Computed values

1. Pu3PbRb2O12 in R-3m: hybrid DFT (HSE06) theoretical bandgap energy 2.8 eV
2. ScAg4Y3S8 in R-3m: r2SCAN+rVV10 effective mass of holes in the a–b plane 0.75 m_e, m*_h,∥c 0.65 m_e
3. Co2Ag2F7 in I41/amd: hybrid DFT (HSE06) magnitude of the largest Co magnetic moment within atomic spheres 2.90 μB, magnitude of the largest F magnetic moment within atomic spheres 0.12 μB
4. CrMo2Nb in F-43m: DFT (r2SCAN) ⟨q_Bader⟩(Nb) 0.59 e, ⟨q_Bader⟩(Mo) -0.33 e, ⟨q_Bader⟩(Cr) 0.06 e
5. DyH2Br in R-3m: r2SCAN+rVV10 CBM effective mass 0.80 m_e
6. Cu3Se2O6Br2 in C2/m: r2SCAN+rVV10 net magnetization 0.0 μ_B/atom
7. FeSc3C4 in Immm: DFT (r2SCAN) R at λ = 450 nm 39 %, R at λ = 550 nm 45 %, R at λ = 633 nm 46 %, R at λ = 650 nm 46 %
8. Ag2SrF4 in C2/m: DFT (r2SCAN) mean Bader basin volume V_Bader of Ag 21.6 Å^3, mean Bader basin volume V_Bader of Sr 17.6 Å^3, mean Bader basin volume V_Bader of F 16.4 Å^3